DFT results

PBEsol ΔSCF on r²SCAN+rVV10 geometries gives a surface Cu atom (bonded to O, and to N of the adsorbate; 0.5 Å below the adsorbate-free surface's top heavy atom) beside intact adsorbed pyridine on clean Cu$_2$O(111) (coverage 0.81 × 10¹⁴ cm⁻²) (remark: its lab check passed, but had no case like this; another termination may be more stable; the surface is metastable, as it has a lower form; includes a rearrangement of the slab; less sure for a transition metal in a compound) an E$_B$(Cu 2p3/2) − E$_B$(substrate Cu 2p3/2) of 0.52 eV.